1. double perovskite Cs2AgAsCl6 [Fm-3m], +1.2% uniaxial strain along [001]: PBEsol total energy per atom referenced to zero strain 0.578 meV atom⁻¹, uniaxial normal stress (compression negative) 0.538 GPa
2. ordered Mg₀.₇₅Hg₀.₂₅S [P3m1]: r2SCAN calculated lowest direct bandgap 1.697 eV
3. ordered AlSb₀.₂₅As₀.₇₅ [P4̄3m]: PBEsol bulk elastic modulus 67 GPa
4. AgMnO₂ [Cmcm]: MACE-MPA-0 (machine-learned potential) volume 13.4 Å3/atom
5. Nb2MoO6 [P42/mnm]: LAK density of states N(E) averaged over approximately EF ± 0.4 eV 0.372 states/eV per atom
6. diamond cubic Si [Fd-3m]: HSE03 calculated lowest direct bandgap 3.154 eV [measured: smallest direct gap 3.48 eV]
7. GaInO₃ [Cm]: PBE E_f -1.62 eV atom⁻¹
8. WGeSi [Cmmm], +1.2% biaxial strain in the (001) plane: PBE volume 14.8 Å3/atom
9. ordered Zr₀.₅Ti₀.₅Se₂ [P4/mmm]: PBE total magnetic moment per atom 0.10 Bohr magnetons per atom
10. CdSnAs₂ [P4̄m2]: PET-OMat-S (machine-learned potential) volume 29.6 Å3/atom
11. CdInTeSe [P4/mmm], +3% [110] uniaxial strain: PBEsol volume 26.0 Å3/atom
12. Zr2Ni2GeSi3 [Pm]: PBE volume 15.6 Å3/atom
13. ordered Hf₀.₂₅Zr₀.₇₅Se₂ [P4̄m2]: PBE crystal density 6.200 g/cm^3, ⟨dNN⟩ 2.695 Å, unit-cell edge length a 4.642 Å, lattice parameter c 13.47 Å, Se-site bond length averaged over the 2 nearest neighbours 2.695 Å
14. ordered GeS₀.₈Se₀.₂ [Immm]: PBE crystal density 4.598 g/cm^3, ⟨dNN⟩ 2.715 Å, unit-cell edge length a 3.873 Å, lattice parameter b 5.488 Å, lattice parameter c 19.38 Å, Ge-site bond length averaged over the 6 nearest neighbours 2.742 Å
15. Ge₇C₅ [R3]: GFN1-xTB (tight binding) C44 53.33 GPa, Poisson's ratio from the Hill-averaged bulk and shear moduli 0.249, HV (empirical estimate) 11.05 GPa, polycrystalline longitudinal sound velocity 6.357 km/s, S-wave velocity of the polycrystalline material 3.675 km/s, θD from elastic constants 497.9 K
16. Ta₂CN [P6̄m2]: SCAN volume 11.0 Å3/atom
17. BeCd₂ZnSe₄ [Pm]: mBJ directionally averaged hole effective mass (harmonic mean) 0.533 mₑ
18. half-Heusler TiCoAs: r2SCAN+rVV10 (remark: doubtful) directionally averaged hole effective mass (harmonic mean) 0.661 mₑ
19. Pb₂AsTaO₆ [Fm3̄m]: SevenNet-l3i5 (machine-learned potential) (remark: without LO-TO splitting) highest Γ-point phonon frequency 790 cm⁻¹
20. cubic BAs [F4̄3m]: HSE06@PBE calculated energy band gap 1.86 eV [measured: band gap 1.82 eV (zincblende)]
21. NaAgB2Te4 [I422]: PBE+D3(BJ) density of states N(E) averaged over approximately EF ± 0.2 eV 0.087 states/eV per atom
22. CuHgS₂ [P6̄m2]: LDA (remark: doubtful: it includes the strain energy of another functional's geometry) E_f -0.02 eV atom⁻¹
23. antifluorite Na₂O: LDA lowest zone-center optical phonon frequency (negative if imaginary) 252.5 cm⁻¹, ⟨ε∞⟩ 3.131, mean long-wavelength refractive index 1.769, Δn (ne − no) 0.000
24. CSi₃ [P4̄m2]: PET-OMAD-S (machine-learned potential) volume 14.6 Å3/atom